DFT results

With DFT-PBEsol, we obtain for substitutional Cl on the Se site in Fr$_{2}$PdSe$_{2}$ in #71 (substitution level 1/14) a substitution energy of -0.16 eV. Calculations on the (001) surface of SZO in #15 (film thickness 11.1 Å) with optB88-vdW (remark: doubtful: it includes the strain energy of another functional's geometry) yield a surface energy of 1.20 J/m². Calculations on a sheet of Pt$_{3}$TaTeSe$_{7}$ with DFT-HSE06 yield a density of states within about 0.4 eV of the Fermi level of 0.294 states/eV per atom. Calculations on Ga$_{2}$Al$_{3}$InN$_{6}$ in #1 with DFT-HSE06 yield a computed band gap of 3.44 eV.